DFT results

Fe (I4/mmm), +2.4% biaxial strain in the (001) plane, other dimensions held; MACE-MPA-0 (machine-learned potential) (remark: doubtful); energy difference ΔE with respect to the unstrained lattice: 2.606 meV/atom; average in-plane normal stress (+ tensile, − compressive): 1.099 GPa
intermetallic Al3Sn (I4/mmm, tetragonal); PBEsol (remark: without LO-TO splitting); highest-frequency Γ mode without LO–TO splitting: 253 cm^-1
Mn2NiTeO6 (P21/c, monoclinic); PBE+U; formation energy per atom: -1.71 eV/atom
Ti3NbC4 (R-3m); MACE-MPA-0 (machine-learned potential); average volume per atom: 10.5 Å³ per atom
NaCsTe (sodium cesium telluride) (P4/nmm, tetragonal); PBE; me*: 0.27 m0
intermetallic CeNi2Ga2 (I4/mmm, tetragonal); r²SCAN (remark: doubtful); largest atomic spin magnetic moment: 0.840 Bohr magnetons
NaBiHf2O6 (sodium bismuth hafnium oxide) (Fm-3m, cubic); MACE-MPA-0 (machine-learned potential); formation energy per atom: -2.69 eV/atom
rock-salt MgS (Fm-3m), -2% biaxial strain in the (001) plane; LDA; orientationally averaged effective hole mass (harmonic average): 0.471 m0; energy difference ΔE with respect to the unstrained lattice: 8.532 meV/atom; average in-plane normal stress (+ tensile, − compressive): -4.232 GPa